Simulation summary

Calculations on a shorted capacitor of polar (Pca21) Hf0.5Zr0.5O2 (001) between Mo(110) electrodes (8 cation planes thick, ordered alloy, bcc Mo strained to fit the film, abrupt single-domain model, polarization counted from cubic fluorite, with Ta in place of all the outermost cations and 1/2 O added for each outermost cation at its top interface, polarized toward the top interface) with RPBE on r2SCAN+rVV10 geometries (remark: not checked against measurements) yield an internal electric field along the film normal (positive along the polarization) of -2.2 MV/cm.

Calculations on a short-circuited Rh(001)/Hf0.5Zr0.5O2(001)/Rh(001) capacitor with the film in the ferroelectric Pca2_1 phase (8-cation-plane slab with ordered cations, fcc Rh epitaxially strained to the slab, atomically abrupt contacts, no domain walls, zero of polarization at cubic fluorite) with r2SCAN+rVV10 (remark: not checked against measurements; the electrode is strained by up to 6.2%; an electrode reconstructed) yield an internal electric field along the film normal (positive along the polarization) of 2.2 MV/cm.

Calculations on tetragonal (P4mm) PbZr0.5Ti0.5O3(001) sandwiched between MoO2-terminated SrMoO3(001) electrodes under short-circuit conditions (17 cation planes thick, ending in PbO, ordered alloy, cubic perovskite SrMoO3 strained to fit the film, abrupt single-domain model) with LDA on r2SCAN+rVV10 geometries (remark: not checked against measurements; sensitive to spin; carriers spilled into the film in r2SCAN+rVV10, so barriers and fields reflect a pinned band edge, not the interface) yield an internal electric field along the film normal (positive along the polarization) of -2.9 MV/cm.

Calculations on (001)-oriented polar orthorhombic ZrO2 (space group Pca2_1) between short-circuited (111)-oriented palladium electrodes (8 cation layers, mismatch taken up by straining the fcc Pd, abrupt interfaces, no domain walls, P = 0 taken at cubic fluorite) with LDA on r2SCAN+rVV10 geometries (remark: not checked against measurements; the electrode is strained by up to 5.9%) yield an internal electric field along the film normal (positive along the polarization) of 1.7 MV/cm.

Calculations on a wurtzite-type Al0.67Sc0.33N(0001) capacitor with N-terminated NbN(111) electrodes at zero bias (8 cation layers thick, ordered alloy with minority cations in zigzag chains, rock-salt NbN strained to match the film, abrupt interfaces, single domain) with PBEsol in Quantum ESPRESSO on r2SCAN+rVV10 geometries (remark: not checked against measurements; the electrode is strained by up to 5.0%; an electrode reconstructed) yield an internal electric field along the film normal (positive along the polarization) of -0.6 MV/cm.

Calculations on (111)-oriented polar orthorhombic Hf0.5Zr0.5O2 (space group Pca2_1) between short-circuited (0001)-oriented ruthenium electrodes (6 cation planes thick, ordered alloy, hcp Ru strained to fit the film, abrupt single-domain model, polarization counted from cubic fluorite, with 1 O removed for each outermost cation at its top interface, polarized away from the top interface) with r2SCAN+rVV10 (remark: not checked against measurements) yield an internal electric field along the film normal (positive along the polarization) of 2.9 MV/cm.

With RPBE on r2SCAN+rVV10 geometries, we obtain for a wurtzite Al0.67Sc0.33N(0001) film sandwiched between two Al(111) electrodes under short-circuit boundary conditions (8 cation planes thick, ordered alloy with zigzag chains of the rarer cation, fcc Al strained to fit the film, abrupt single-domain model, with 1 N added for each outermost cation at its top interface, polarized toward the top interface) (remark: not checked against measurements; an electrode reconstructed; a band edge is near the Fermi level in r2SCAN+rVV10, so carriers may spill into the film) an internal electric field along the film normal (positive along the polarization) of -3.7 MV/cm.

With RPBE on r2SCAN+rVV10 geometries, we obtain for a wurtzite-type AlN(0001) capacitor with C-terminated TaC(111) electrodes at zero bias (sharp-interface monodomain model, 8 cation planes, TaC (NaCl prototype, Fm-3m) strained to the film's in-plane cell) (remark: not checked against measurements) an internal electric field along the film normal (positive along the polarization) of 9.2 MV/cm.